crystal & case & method & remark & result \\
\hline
amorphous ternary oxide containing gallium and zinc in a mole ratio of 2 to 1 & Ga atom (bonded to 4 O; 3.15 Å from the defect) at an O vacancy holding one H (charge -1; as H on metal; the missing O was bonded to 2 Ga and 1 Zn; nearest metals Ga at 1.7 Å, Zn at 2.0 Å, Ga at 2.5 Å, Zn at 3.0 Å and Ga at 3.1 Å) & LAK on r2SCAN geometries & such values missed their lab check; a learned potential made the glass; metals trap two of the electrons & ⁷¹Ga quadrupolar coupling constant C_Q -15.2 MHz \\
amorphous In-Ga-Zn oxide (In:Ga:Zn = 1:4:1) & Ga atom (bonded to 4 O; 3.42 Å from the defect) at an O vacancy (charge +2; the missing O was bonded to 3 Ga; nearest metals Ga at 1.6 Å, Ga at 2.3 Å, Ga at 3.0 Å, Ga at 3.2 Å and Ga at 3.3 Å) & DFT (r2SCAN) & such values missed their lab check; a learned potential made the glass; includes a lasting rearrangement of the glass & ⁷¹Ga quadrupolar coupling constant C_Q 21.5 MHz; EFG tensor asymmetry 0.18 \\
amorphous In-Ga oxide (In:Ga = 2:1) & Ga atom (bonded to 5 O; 3.84 Å from the defect) at an O vacancy (charge +2; the missing O was bonded to 3 In and 1 Ga; nearest metals Ga at 1.8 Å, In at 2.1 Å, In at 2.1 Å, In at 2.6 Å and Ga at 3.8 Å) & DFT (r2SCAN) & such values missed their lab check; a learned potential made the glass; includes a lasting rearrangement of the glass & ⁷¹Ga quadrupolar coupling constant C_Q 13.8 MHz; EFG tensor asymmetry 0.67 \\
Ga2O3 with an amorphous structure & Ga atom (with a share of the trapped electrons; neighbours O at 1.86, 1.97 and 1.97 Å; nearest metal Ga at 2.62 Å; 1.56 Å from the defect) at an O vacancy (charge 0; the missing O was bonded to 3 Ga; nearest metals Ga at 1.6 Å, Ga at 1.7 Å, Ga at 1.8 Å, Ga at 3.2 Å and Ga at 3.4 Å) & HSE06 on r2SCAN geometries & such values missed their lab check; a learned potential made the glass & ⁷¹Ga quadrupolar coupling constant C_Q -23.2 MHz; EFG tensor asymmetry 0.62 \\
amorphous ternary oxide containing indium and gallium in a mole ratio of 1 to 5 & Ga atom (neighbours O at 1.80, 1.81, 2.03 and 2.03 Å; nearest metal Ga at 2.76 Å; 2.16 Å from the defect) at an O vacancy (charge +2; the missing O was bonded to 3 Ga; nearest metals Ga at 2.2 Å, Ga at 2.3 Å, Ga at 2.3 Å, Ga at 3.4 Å and In at 3.4 Å) & DFT (r2SCAN) & such values missed their lab check; a learned potential made the glass & ⁷¹Ga quadrupolar coupling constant C_Q -44.9 MHz; EFG tensor asymmetry 0.55 \\
amorphous ternary oxide containing gallium and zinc in a mole ratio of 5 to 1 & Ga atom (bonded to 4 O at 1.81 to 1.88 Å) (the 4th highest in coupling of 4 such), pristine, quenched model 6 & LAK on r2SCAN geometries & such values missed their lab check; a learned potential made the glass & ⁷¹Ga quadrupolar coupling constant C_Q -12.4 MHz \\
amorphous indium gallium zinc oxide with an atomic ratio of In:Ga:Zn = 3:2:1 & Ga atom (bonded to 4 O; 2.66 Å from the defect) at interstitial H (charge -1; as a hydroxyl; nearest metals Zn at 2.4 Å, Ga at 2.4 Å, Ga at 2.5 Å, Ga at 2.7 Å and In at 2.9 Å) & DFT (r2SCAN) & such values missed their lab check; a learned potential made the glass; metals trap two of the electrons, and in HSE06 such forms are almost never as stable as charge +1; includes a lasting rearrangement of the glass & ⁷¹Ga quadrupolar coupling constant C_Q 19.8 MHz; EFG tensor asymmetry 0.80 \\
amorphous In-Ga-Zn oxide (In:Ga:Zn = 1:2:1) & Ga atom (bonded to 4 O; 2.47 Å from the defect) at an O vacancy holding two H (charge +2; as one H on metal and a hydroxyl; the missing O was bonded to 1 In, 1 Ga and 1 Zn; nearest metals Zn at 1.9 Å, Ga at 2.1 Å, In at 2.9 Å, Ga at 3.3 Å and Ga at 3.3 Å) & HSE06 on r2SCAN geometries & such values missed their lab check; a learned potential made the glass & ⁷¹Ga quadrupolar coupling constant C_Q -22.5 MHz \\
amorphous In-Ga-Zn oxide (In:Ga:Zn = 1:3:2) & Ga atom (bonded to 4 O; to 5 O without the defect; 2.34 Å from the defect) at an O vacancy (charge +2; the missing O was bonded to 3 Ga and 1 Zn; nearest metals Ga at 2.1 Å, Ga at 2.3 Å, Ga at 2.3 Å, Zn at 2.4 Å and Ga at 3.0 Å) & LAK on r2SCAN geometries & such values missed their lab check; a learned potential made the glass; the sign means little, as η is near 1 & ⁷¹Ga quadrupolar coupling constant C_Q 18.3 MHz \\
amorphous ternary oxide containing indium and gallium in a mole ratio of 1 to 2 & Ga atom (neighbours O at 1.79, 1.85, 1.86 and 1.99 Å; nearest metal Ga at 2.84 Å; 2.8 Å from the defect) at an O vacancy (charge +2; the missing O was bonded to 3 Ga; nearest metals Ga at 1.8 Å, Ga at 2.1 Å, Ga at 2.8 Å, In at 3.1 Å and Ga at 3.5 Å) & HSE06 on r2SCAN geometries & such values missed their lab check; a learned potential made the glass & ⁷¹Ga quadrupolar coupling constant C_Q 30.6 MHz; EFG tensor asymmetry 0.38 \\
amorphous indium gallium zinc oxide with an atomic ratio of In:Ga:Zn = 2:3:1 & Ga atom (bonded to 4 O; 3.69 Å from the defect) at interstitial H (charge -1; as a hydroxyl; nearest metals Ga at 2.3 Å, In at 2.7 Å, In at 2.8 Å, In at 3.1 Å and Ga at 3.2 Å) & DFT (r2SCAN) & such values missed their lab check; a learned potential made the glass; it may ionize in a larger cell; metals trap two of the electrons, and in HSE06 such forms are almost never as stable as charge +1 & ⁷¹Ga quadrupolar coupling constant C_Q 15.7 MHz; EFG tensor asymmetry 0.21 \\
amorphous indium gallium zinc oxide with an atomic ratio of In:Ga:Zn = 2:1:2 & Ga atom (bonded to 4 O at 1.80 to 1.89 Å) (the 3rd highest in coupling of 3 such), pristine, quenched model 6 & LAK on r2SCAN geometries & such values missed their lab check; a learned potential made the glass & ⁷¹Ga quadrupolar coupling constant C_Q 10.3 MHz \\